{"compound": "AlGa4Co5", "space_group": "P4/mmm, no. 123", "system": "ε_[110] = +1.5%, uniaxial", "method": "HSE", "remark": "doubtful: the average over energy may be far from the value at the Fermi level itself, and can even change the other way", "mean density of states in a window of roughly ±0.2 eV centred on E_F [states/eV per atom]": 0.274}
{"compound": "SnPt4Sr2GeSi2", "space_group": "P-4m2, no. 115", "system": "at 16 GPa", "method": "r²SCAN", "mean density of states in a window of roughly ±0.2 eV centred on E_F [states/eV per atom]": 0.367}
{"compound": "SrIrNi", "space_group": "Imma", "method": "r²SCAN", "mean density of states in a window of roughly ±0.2 eV centred on E_F [states/eV per atom]": 0.681}
{"compound": "L1₁-ordered CuPt", "method": "BLYP", "mean density of states in a window of roughly ±0.2 eV centred on E_F [states/eV per atom]": 0.464, "average band velocity magnitude at E_F [10⁵ m/s]": 6.968}
{"compound": "PtCo6Rh", "space_group": "P-6m2, no. 187", "method": "r2SCAN+rVV10", "mean density of states in a window of roughly ±0.2 eV centred on E_F [states/eV per atom]": 0.731, "electron spin polarization in an energy window around E_F [%]": -59.79, "largest atomic spin magnetic moment [μB]": 2.016, "orbital moment m_orb of the most strongly magnetic element [μB]": 0.062}
{"compound": "CuSc2S", "space_group": "Cmcm, no. 63", "method": "SCAN+rVV10", "mean density of states in a window of roughly ±0.2 eV centred on E_F [states/eV per atom]": 0.484}
{"compound": "TaV2Ge2", "space_group": "P4/mbm", "system": "+1% uniaxial strain along [100]", "method": "GGA-PBEsol", "mean density of states in a window of roughly ±0.2 eV centred on E_F [states/eV per atom]": 0.815, "strain energy [meV/atom]": -1.146, "tension-positive uniaxial stress [GPa]": -0.119}
{"compound": "La2Sc4Bi2S", "space_group": "Cm", "method": "r²SCAN", "mean density of states in a window of roughly ±0.2 eV centred on E_F [states/eV per atom]": 0.940}
{"compound": "Ni3IrZr2Si4", "space_group": "P-4m2, no. 115", "system": "-0.5% (001) biaxial strain", "method": "TPSS", "mean density of states in a window of roughly ±0.2 eV centred on E_F [states/eV per atom]": 0.413}
{"compound": "Ti2ZrN3", "space_group": "I4/mmm, no. 139", "system": "ε_[110] = -2.25%, uniaxial", "method": "WC", "mean density of states in a window of roughly ±0.2 eV centred on E_F [states/eV per atom]": 0.383}
{"compound": "Al5NiMoTi", "space_group": "P2, no. 3", "method": "r²SCAN", "mean density of states in a window of roughly ±0.2 eV centred on E_F [states/eV per atom]": 0.594}
{"compound": "In4Au5Ni", "space_group": "C2/m, no. 12", "method": "HSE", "mean density of states in a window of roughly ±0.2 eV centred on E_F [states/eV per atom]": 0.354}
{"compound": "TiCo2NiSi5", "space_group": "P3m1", "system": "+1.6% uniaxial strain along [11-20]", "method": "r²SCAN", "mean density of states in a window of roughly ±0.2 eV centred on E_F [states/eV per atom]": 0.370, "strain energy [meV/atom]": 2.235, "tension-positive uniaxial stress [GPa]": 3.459}
{"compound": "Ni5PbAs", "space_group": "P4/mmm", "system": "on the lattice of Ni5GeAs", "method": "optB88-vdW", "mean density of states in a window of roughly ±0.2 eV centred on E_F [states/eV per atom]": 0.572}
{"compound": "Al3TaTi2", "space_group": "Cmmm, no. 65", "method": "optB88-vdW", "mean density of states in a window of roughly ±0.2 eV centred on E_F [states/eV per atom]": 0.670}
{"compound": "Mg2ScWO6", "space_group": "C2/m", "method": "r²SCAN", "remark": "doubtful: a missing or small moment may come from starting with too little spin, or none", "mean density of states in a window of roughly ±0.2 eV centred on E_F [states/eV per atom]": 0.412}